According to EAM (force field), CoCu2Ni2 (R-3m) ((0001) plane strained biaxially by -1%) has an energy relative to the unstrained cell of 2.433 meV/atom and a mean in-plane stress, positive in tension of -3.522 GPa.
According to GGA-PBE, SnGeTe2 (Cm) (+2.25% biaxial strain in the (001) plane) has an energy relative to the unstrained cell of 4.538 meV/atom and a mean in-plane stress, positive in tension of 1.010 GPa.